DFT results

[PBEsol] A15 trimolybdenum silicide, lanthanum atom occupying a molybdenum lattice site (LaMo), 1-in-24 replacement: unit-cell edge length a = 4.905 Å, average distance from the impurity site to the 14 nearest atoms = 2.925 Å, atomic volume change ΔΩ/Ω0 = 2.696 %